Ag2 Zn1 (space group P$\bar{6}$2m, no. 189) was studied in r2SCAN, where its reflectance at 450 nm equals 78 %, its reflectance at 550 nm equals 79 %, its reflectance at 633 nm equals 75 % and its reflectance at 650 nm equals 75 %.